Computed values

amorphous SiO₂ slab with an areal density of 4.1 OH per nm², etch step (*O)2SiF2 + HCl(g) + H2O(g) → (*O)SiClF2 + *OH + H2O(g) (HCl breaking the Si-O back bond, with H2O as the proton's relay; once the site has reacted with 1 HF), at a site where one Si atom starts bonded to F at 1.57, F at 1.58, O at 1.59, O at 1.61 Å, 1.45 nm² cell by r2SCAN+rVV10 (remark: not checked against measurements; one patch of a glass that a learned potential made; one site of one small amorphous model; the surface is metastable, as it has a lower form) => coadsorption energy of the two molecules before reaction (negative = bound) -1.24 eV, reaction energy from the separated reactants to the separated products -0.03 eV, energy of the separated products relative to the separated reactants, at the most favourable site found -0.13 eV, final-state energy before desorption, relative to the separated reactants -0.54 eV, product desorption energy 0.51 eV